DFT results

At the HSE06 ΔSCF level, a Si atom (bonded to 4 O at 1.62 to 1.63 Å; 4.1 Å into the amorphous SiO2 from the interface) in a stack of SiO2/Si(001) (model 3) (remark: atoms' shifts narrowly missed their lab check; one small model of the interface; the frozen core made Si's shifts 12% too large in test molecules; includes this model's interface dipole) shows a silicon 2p binding energy minus its average over the interior of the Si layer of 4.41 eV.